Computed values

Ca2Au4AgAl3 (C222), In substituting for Al (5-fold site), 1 in 9 / DFT-r2SCAN / substitution energy: 0.47 eV
hexagonal Al₅Co₂ (P6₃/mmc, hexagonal), iron at the cobalt position (6-fold site), 1 in 8 / DFT-PBEsol / substitution energy: 0.78 eV
eta-Cu₂Ti₄O, lithium at the copper position, 1 in 8 / DFT-PBEsol / substitution energy: 1.16 eV
ZrTi2SnS8 (P2/m), Ga substituting for Sn, 1 in 4 / vdW-DF-cx (remark: doubtful: it includes the strain energy of another functional's geometry) / substitution energy: -0.17 eV
monoclinic Sn₃ZrS₆Te₂ (Cm, monoclinic), chlorine at the sulfur position (site 2 of 4), 1 in 12 / DFT (LDA) / substitution energy: -0.74 eV
monoclinic ordered Si₀.₅Ge₀.₂₅Sn₀.₂₅ (P2/m, monoclinic), indium at the silicon position (next to 1 Ge and 3 Si), 1 in 16 / WC (remark: doubtful: it includes the strain energy of another functional's geometry) / substitution energy: -0.13 eV
V6Cr7 (R-3m), Zr substituting for V (15-fold site), 1 in 24 / DFT-PBEsol / substitution energy: 0.38 eV
monoclinic SrTeO₃ (P2₁/c, monoclinic), phosphorus at the oxygen position (site 3 of 3), 1 in 24 / BEEF-vdW (remark: doubtful: it includes the strain energy of another functional's geometry) / substitution energy: 4.95 eV
double perovskite Sr2AlTaO6 (Fm-3m), Ga substituting for Al, 1 in 4 / r2SCAN+rVV10 (remark: doubtful: it includes the strain energy of another functional's geometry) / substitution energy: 3.40 eV
tetragonal Sn₃GaZn₄Sr₂ (P4̄m2, tetragonal), antimony at the tin position (4-fold site), 1 in 12 / MACE-MPA-0 (machine-learned potential) / substitution energy: -0.02 eV
trigonal Al₂SrGe₂O₈ (P3̄, trigonal), sulfur at the oxygen position (2-fold site), 1 in 24 / DFT-HSE06 (remark: doubtful: it includes the strain energy of another functional's geometry) / substitution energy: 3.81 eV
tetragonal Al₂MgO₄ (I4₁/amd, tetragonal), arsenic at the magnesium position, 1 in 4 / DFT-HSE06 (remark: doubtful: it includes the strain energy of another functional's geometry) / substitution energy: 7.75 eV